Simulation summary

crystal & space group & theory & bulk modulus [GPa] \\
\hline
Sr$_2$PtTeO$_6$ & No. 12 & PET-OMAD-S (machine-learned potential) & 118 \\
TiW$_2$C$_2$ & No. 71 & SevenNet-0 (machine-learned potential) & 255 \\
BaLu$_2$Se$_3$ & No. 164 & DFT-PBEsol & 68 \\
CrB-type ZrSi & - & DFT-PBEsol & 152 \\